a collision-limit estimate on r2SCAN-D4//PBE0-D3(BJ) predicts that the gas-phase reaction CoCp(C2Me2)(CO) → CoCp(CO) + butyne (C2Me2: 2-butyne, butyne: 2-butyne) (remark: not checked against measurements) has an upper bound on log10(k∞/s⁻¹) at 200 °C of 5.6, an upper bound on log10(k∞/s⁻¹) at 300 °C of 8.1 and an upper bound on log10(k∞/s⁻¹) at 400 °C of 9.7.
a collision-limit estimate on ωB97M(2)//PBE0-D3(BJ) gives the gas-phase reaction Ir(CO)4 → Ir(CO)3 + CO (remark: not checked against measurements) an upper bound on log10(k∞/s⁻¹) at 200 °C of 4.3, an upper bound on log10(k∞/s⁻¹) at 300 °C of 6.7 and an upper bound on log10(k∞/s⁻¹) at 400 °C of 8.5.
a collision-limit estimate on ωB97M-V//PBE0-D3(BJ) gives the gas-phase reaction Ru(PhEt)(tBu-dad) → Ru(tBu-dad) + PhEt (PhEt: ethylbenzene, tBu-dad: 1,4-di-tert-butyl-1,4-diazabutadiene) (remark: not checked against measurements; a ground state's spin is unsure) an upper bound on log10(k∞/s⁻¹) at 200 °C of -8.5, an upper bound on log10(k∞/s⁻¹) at 300 °C of -3.2 and an upper bound on log10(k∞/s⁻¹) at 400 °C of 0.4.
a collision-limit estimate on CCSD(T)//PBE0-D3(BJ) gives the gas-phase reaction SnCl2(NMe2)2 → SnCl(NMe2)2 + Cl (remark: not checked against measurements; the program warned about an electronic state) an upper bound on log10(k∞/s⁻¹) at 200 °C of -25.1, an upper bound on log10(k∞/s⁻¹) at 300 °C of -17.6 and an upper bound on log10(k∞/s⁻¹) at 400 °C of -12.4.
a collision-limit estimate on r2SCAN-D4//PBE0-D3(BJ) gives the gas-phase reaction Rh(hfac)3 → Rh(hfac)2 + hfac (hfac: hexafluoroacetylacetonato) (remark: not checked against measurements) an upper bound on log10(k∞/s⁻¹) at 200 °C of -14.2, an upper bound on log10(k∞/s⁻¹) at 300 °C of -7.8 and an upper bound on log10(k∞/s⁻¹) at 400 °C of -3.2.
a collision-limit estimate on ωB97M-V//PBE0-D3(BJ) predicts that the gas-phase reaction SiMe3(nPr) → SiMe3 + nPr (remark: not checked against measurements) has an upper bound on log10(k∞/s⁻¹) at 200 °C of -21.8, an upper bound on log10(k∞/s⁻¹) at 300 °C of -14.5 and an upper bound on log10(k∞/s⁻¹) at 400 °C of -9.4.
a collision-limit estimate on ωB97M(2)//PBE0-D3(BJ) predicts that the gas-phase reaction Ca(nacnac)2 → Ca(nacnac) + nacnac (nacnac: N,N'-dimethyl-2,4-pentanediiminato) (remark: not checked against measurements) has an upper bound on log10(k∞/s⁻¹) at 200 °C of -25.6, an upper bound on log10(k∞/s⁻¹) at 300 °C of -17.5 and an upper bound on log10(k∞/s⁻¹) at 400 °C of -11.8.
a collision-limit estimate on ωB97M-V//PBE0-D3(BJ) predicts that the gas-phase reaction TaCl4(NSi2H6) → TaCl4 + NSi2H6 (NSi2H6: disilylamido) (remark: not checked against measurements) has an upper bound on log10(k∞/s⁻¹) at 200 °C of -19.6, an upper bound on log10(k∞/s⁻¹) at 300 °C of -12.7 and an upper bound on log10(k∞/s⁻¹) at 400 °C of -7.9.